| compound | symmetry | method | field gradient Vzz (Co) [×10²¹ V/m²] | field gradient's asymmetry (Co) | quadrupole coupling size (Co) [MHz] | highest NQR line (Co) [MHz] | field gradient Vzz (Si) [×10²¹ V/m²] | field gradient's asymmetry (Si) |
|---|---|---|---|---|---|---|---|---|
| CaFeCoSi₂ | I-4m2 | r2SCAN | 0.78 | 0.24 | 7.88 | 1.68 | 3.28 | 0.45 |